Simulation summary

- Ca2Pd2Al (No. 43): DFT-r2SCAN colour CIELAB (L*) 83, colour CIELAB (a*) 0.00, colour CIELAB (b*) 12, colour CIELAB (C*) 12
- MgAg2Sn (No. 123): DFT-r2SCAN colour CIELAB (L*) 86, colour CIELAB (a*) -1, colour CIELAB (b*) -5, colour CIELAB (C*) 5